First-principles data

compound & case & theory & Fermi contact hyperfine coupling a_iso of ¹⁷O [MHz] & uniaxial hyperfine constant b of the oxygen-17 nucleus (A∥ = a + 2b) [MHz] & ¹⁷O NQCC [MHz] & asymmetry parameter of the electric-field-gradient (EFG) tensor & net spin within the atom's Voronoi cell [electrons] & spin-up minus spin-down s occupation in the atom's PAW sphere [electrons] \\
\hline
m-HfO2 & Pd substitutional on Hf, charge +1, spin 1/2, about C1 symmetry, nucleus: O with 3 Hf at 2.04 to 2.18 Å, 2.72 Å from the atom with the most spin & hybrid DFT (HSE06) & -10.0 & -9.05 & 1.42 & 0.87 & 0.051 & 0.002 \\